First-principles data

compound & symmetry & system & method & remark & result \\
\hline
CsCl-type ruthenium monosilicide & - & Ru-site vanadium, 1 in every 16 substituted & BEEF-vdW & - & mean density of states in a window of roughly ±0.4 eV centred on E$_F$ 0.340 states/eV per atom \\
trigonal Ga$_2$Cu$_2$ScMg & P$\bar{3}$m1 & neutral Ga antisite on the Sc site, 36-atom simulation cell, with respect to the elemental phases & HSE06 & doubtful: it includes the strain energy of another functional's geometry & ΔE$_f$ 2.10 eV \\